rhombohedral Au3 N9 Ti10 (space group R-3m) / DFT (r2SCAN) / magnetic moment 0.00 μB per atom
Ba2NiNbO6 (space group Fm-3m) / r2SCAN+U (remark: the magnetic order is undecided) / magnetic moment 0.10 μB per atom